Simulation summary

Formula	System	Functional	Remark	Result
gas-phase dissociation nPrCOOH⁺ (rearranged) → CH2C(O)OH⁺ (rearranged) + C2H5	parent molecule: butyric acid	ωB97M-V//ωB97X-D3(BJ)	not checked against measurements	dissociation energy D_0 2.44 eV
H-terminated InN(0001)	reaction SiH4(g) + H* → SiH3* + H2(g) (exchange with a surface group; the molecule's Si atom gives one of its own H atoms to the leaving group, and takes the surface's) at a surface In atom, 0.75 ML H coverage, 1.30 nm² surface cell	rev-vdW-DF2//r2SCAN+rVV10	not checked against measurements	ΔE_ads before reaction (negative if bound) -0.44 eV; E(separated products) − E(separated reactants) -0.38 eV; reaction energy to the adsorbed product state, referenced to the separated reactants, before desorption -0.50 eV; product desorption energy 0.13 eV